Calculated properties

amorphous SiO2 with 4.1 OH per nm², reaction O-H* + O-Si(SiCl3)Cl2* → (O)2Si(SiCl3)Cl* + HCl (later ligand exchange; following O-H* + Si2Cl6 → O-Si(SiCl3)Cl2* + HCl; the grafted Si is bonded to one O of the surface; SiCl3 = trichlorosilyl), 1.45 nm² cell; RPBE//r2SCAN+rVV10 (remark: r2SCAN+rVV10 missed its lab check on barriers; may be largely strain; one patch of a glass that a learned potential made); forward reaction barrier, E_a,fwd: 1.63 eV; activation energy of the reverse reaction starting from the adsorbed products: 1.31 eV